Task: estimate the DFT-r2SCAN result for a (010)-oriented NbGaGe surface (space group Cmcm).
Answer: work function 4.22 eV

Q: What does DFT-r2SCAN give for a (31-1)-oriented Sc2Zr2N3 surface (space group C2/m) (remark: on (31−1), with the saddle 0.52 eV below the gas)?
A: The H2O dissociation barrier starting from the gas-phase molecule at the r2SCAN level is 0.00 eV.

Task: estimate the the study of a defect (r2SCAN, against HSE06's band edges) result for the point defect P_S in AgGa5S8 (space group F-43m).
Answer: mid-gap defect formation energy in the most favourable chemical-potential limit 1.08 eV

Task: estimate the DFT-r2SCAN result for CaNi3Ga2 (space group P6/mmm).
Answer: volume 14.8 Å³ per atom